Simulation summary

Within r²SCAN+U shifted to the HSE06 gap, Ag2CrF7 in C2/c is found to have an absorption coefficient at 589 nm from direct transitions of 6.9 per μm.
Within r²SCAN+rVV10 shifted to the HSE06 gap, C$_{20}$H$_{18}$Br$_4$Cl$_2$I$_2$N$_2$O$_2$ in P$\bar{1}$, triclinic is found to have an absorption coefficient at 589 nm from direct transitions of 6.2 per μm.
Mg$_3$VN$_3$ in Cmcm, orthorhombic was studied in r²SCAN shifted to the HSE06 gap, where its absorption coefficient at 589 nm from direct transitions equals 35 per μm.
CdFeCl14 in P1 was studied in r²SCAN+rVV10 shifted to the HSE06 gap, where its absorption coefficient at 589 nm from direct transitions equals 3.8 per μm.
Sc$_2$TiS$_4$ in C2/m, monoclinic was studied in r²SCAN shifted to the HSE06 gap, where its absorption coefficient at 589 nm from direct transitions equals 45 per μm.
Tl$_2$CuHgBr$_6$ in C2/m, monoclinic was studied in r²SCAN+rVV10 shifted to the HSE06 gap, where its absorption coefficient at 589 nm from direct transitions equals 12 per μm.
Within r²SCAN+rVV10 shifted to the HSE06 gap, Sc$_2$GeI$_2$ in R$\bar{3}$m, rhombohedral is found to have an absorption coefficient at 589 nm from direct transitions of 30 per μm.
FeIn2PuO8 in Cmmm was studied in r²SCAN+U shifted to the HSE06 gap, where its absorption coefficient at 589 nm from direct transitions equals 3.5 per μm.
Mn3OF5 in C2/m was studied in r²SCAN+U shifted to the HSE06 gap, where its absorption coefficient at 589 nm from direct transitions equals 21 per μm.
Within r²SCAN+U shifted to the HSE06 gap, Y2V2O7 in P-1 is found to have an absorption coefficient at 589 nm from direct transitions of 12 per μm.
Within r²SCAN shifted to the HSE06 gap, AuRu(PO$_4$)$_2$ in P$\bar{1}$, triclinic is found to have an absorption coefficient at 589 nm from direct transitions of 18 per μm.
Within r²SCAN shifted to the HSE06 gap, Ca$_2$AgTeO$_6$ in P1, triclinic is found to have an absorption coefficient at 589 nm from direct transitions of 23 per μm.
Ce5Ta2O12 in C2/m was studied in r²SCAN+U shifted to the HSE06 gap, where its absorption coefficient at 589 nm from direct transitions equals 8.4 per μm.
FrAgPuS3 in Cmcm was studied in r²SCAN+rVV10 shifted to the HSE06 gap, where its absorption coefficient at 589 nm from direct transitions equals 29 per μm.
Within r²SCAN+U shifted to the HSE06 gap, Na$_2$Ni$_5$O$_{10}$ in P$\bar{1}$, triclinic is found to have an absorption coefficient at 589 nm from direct transitions of 22 per μm.
Within r²SCAN shifted to the HSE06 gap, Tl$_2$Ag(CO$_3$)$_2$ in C2/m, monoclinic is found to have an absorption coefficient at 589 nm from direct transitions of 39 per μm.
SrRuO$_3$ in P6$_3$mc, hexagonal was studied in r²SCAN shifted to the HSE06 gap, where its absorption coefficient at 589 nm from direct transitions equals 54 per μm.
GaTeS$_3$ in P2$_1$/c, monoclinic was studied in r²SCAN+rVV10 shifted to the HSE06 gap, where its absorption coefficient at 589 nm from direct transitions equals 16 per μm.
Within r²SCAN+rVV10 shifted to the HSE06 gap, tetragonal Fr2PdI2Cl4 in I4/mmm is found to have an absorption coefficient at 589 nm from direct transitions of 45 per μm.
Within r²SCAN+U shifted to the HSE06 gap, Ti2SnTaO8 in Cmmm is found to have an absorption coefficient at 589 nm from direct transitions of 5.6 per μm.
Within r²SCAN+rVV10 shifted to the HSE06 gap, AgRuBrCl6 in P1 is found to have an absorption coefficient at 589 nm from direct transitions of 12 per μm and a limiting efficiency of a 0.5-micrometre-thick solar cell based on the direct absorption spectrum of 28.5 %.
Within r²SCAN shifted to the HSE06 gap, Rb$_4$LiCu$_3$F$_{12}$ in I4/mmm, tetragonal is found to have an absorption coefficient at 589 nm from direct transitions of 45 per μm.
Within r²SCAN+U shifted to the HSE06 gap, Sr$_3$LaV$_2$O$_8$ in Amm2, orthorhombic is found to have an absorption coefficient at 589 nm from direct transitions of 36 per μm.
Within r²SCAN shifted to the HSE06 gap, Ca$_3$TaN$_3$ in Cmcm, orthorhombic is found to have an absorption coefficient at 589 nm from direct transitions of 20 per μm.
Within r²SCAN+rVV10 shifted to the HSE06 gap, Rb$_2$NbPdS$_4$ in Fddd, orthorhombic is found to have an absorption coefficient at 589 nm from direct transitions of 5.8 per μm.
Within r²SCAN shifted to the HSE06 gap, Cs$_2$Hg$_2$F$_7$ in P$\bar{1}$, triclinic is found to have an absorption coefficient at 589 nm from direct transitions of 14 per μm.
Within r²SCAN shifted to the HSE06 gap, MgIn$_2$IrO$_6$ in R3, rhombohedral is found to have an absorption coefficient at 589 nm from direct transitions of 33 per μm.
Na$_4$MnNp$_3$N$_8$ in P$\bar{1}$, triclinic was studied in r²SCAN shifted to the HSE06 gap, where its absorption coefficient at 589 nm from direct transitions equals 15 per μm.